compound  space group  case  method  remark  result
O6RuSr2Zr  I4/m  constrained to the Sr2HfZrO6 lattice  r2SCAN meta-GGA  -  density of states within about 0.2 eV of the Fermi level 0.275 states/eV per atom; spin polarisation near the Fermi level -100 %; largest spin moment on one atom 1.471 μB
Sr2CuO2I2  -  sheet, -0.5% biaxial strain in its plane  DFT (PBE)  doubtful  density of states within about 0.2 eV of the Fermi level 0.136 states/eV per atom; mean in-plane stress, positive in tension -0.631 N/m
Mg3Sc  Pm-3m  -  DFT-LDA  -  density of states within about 0.2 eV of the Fermi level 0.929 states/eV per atom; mean Fermi velocity 4.239 10⁵ m/s
purple plague (Al2Au)  -  +1% uniaxial strain parallel to [111]  DFT (PBEsol)  -  density of states within about 0.2 eV of the Fermi level 0.305 states/eV per atom; mean Fermi velocity 10.84 10⁵ m/s; energy relative to the unstrained cell 0.843 meV/atom; uniaxial stress, positive in tension 1.428 GPa
AlLi2SbZn2  R3m  -1% uniaxial strain parallel to [0001]  rev-vdW-DF2  -  density of states within about 0.2 eV of the Fermi level 0.256 states/eV per atom
Ag2AlCu2  Immm  (100) biaxial strain, ε = +2.4%  r2SCAN meta-GGA  -  density of states within about 0.2 eV of the Fermi level 0.252 states/eV per atom; energy relative to the unstrained cell 7.680 meV/atom; mean in-plane stress, positive in tension 3.748 GPa
MoS2TaTe2  P-6m2  -  PBE+D3(BJ)  -  density of states within about 0.2 eV of the Fermi level 0.589 states/eV per atom
CaZrPd6B  P4mm  -  WC  doubtful  density of states within about 0.2 eV of the Fermi level 0.297 states/eV per atom
Al3Ni2Pt  Fmm2  -  DFT (PBEsol)  -  density of states within about 0.2 eV of the Fermi level 0.396 states/eV per atom
CFeSbTe  Pmn21  -  DFT (PBE)  -  density of states within about 0.2 eV of the Fermi level 0.638 states/eV per atom; largest spin moment on one atom 1.787 μB
Co3Cu3NiZn  P-6m2  at 4 gigapascals  RPBE  -  density of states within about 0.2 eV of the Fermi level 0.794 states/eV per atom; spin polarisation near the Fermi level -53.70 %; largest spin moment on one atom 1.518 μB
Ge2PbSn  P-4m2  -  DFT (PBEsol)  -  density of states within about 0.2 eV of the Fermi level 0.106 states/eV per atom